Simulation summary

[r2SCAN+rVV10] cubic CaZn (Pm-3m, no. 221): net moment = 0.00 μB/atom